Compound  Symmetry  Method  Result
BaAl2Se4  I422  r²SCAN+rVV10  electron mass (in the ab plane) 0.58 m_e; electron mass (along c) 0.45 m_e
Sr4SbAsO  I4mm  r²SCAN+rVV10 shifted to the HSE06 gap  refractive index at long wavelengths 2.63; electronic permittivity 6.91; refractive index at 589 nm 3.06; birefringence at long wavelengths 0.050; birefringence at 589 nm 0.147; onset of direct absorption at 1 per μm 1.81 eV
Hf2 N1 Ni1 Zn1  P4/nmm, tetragonal  r²SCAN  colour CIELAB (L*) 80; colour CIELAB (a*) -1; colour CIELAB (b*) 9; colour CIELAB (C*) 9
Ag2ScO4  C2/c  r²SCAN  volume 11.6 Å³/atom
Au2 Ga2 S3 Se1  C2, monoclinic  r²SCAN  density 6.56 g/cm³
Br8 Cd1 Fe2 Rb1  C2/m, monoclinic  r²SCAN+U+rVV10  field gradient Vzz (Fe) 11.0 ×10²¹ V/m²; field gradient's asymmetry (Fe) 0.30
Au4 Zn3  R$\bar{3}$m, rhombohedral  r²SCAN  interband ε2 (0.5 eV) 96; interband ε2 (0.75 eV) 77; interband ε2 (1 eV) 42; interband ε2 (1.25 eV) 20; interband ε2 (1.5 eV) 11; interband ε2 (2 eV) 5.6
Ag2 Ba1  I4$_{1}$/amd, tetragonal  r²SCAN  interband ε2 (3 eV) 4.3; interband ε2 (5 eV) 3.1